First-principles data

- Zn$_7$MgSe$_8$ (F$\bar{4}$3m), Ga at the Zn position, ordered-alloy host, Wyckoff position 24g, coordinated by 4 Se atoms (mean bond length 2.46 Å): DD-RSH-CAM (remark: a lower state may be missing; a further charge may be stable; this method missed its lab check) most positive stable charge state 1 e, minimum stable charge q$_{min}$ -1 e